Simulation summary

Crystal, Symmetry, Case, Method, Remark, Ideal work of separation W_sep to create two unrelaxed surfaces [J/m^2], Unrelaxed cleavage energy per broken bond [eV]
cubic indium monophosphide (InP), #216, "cleavage along the (100) plane, cleavage between adjacent P and In planes spaced 1.48 Å apart", DFT-r2SCAN, not checked against measurements; may depend on the slab's thickness, 3.59, 1.96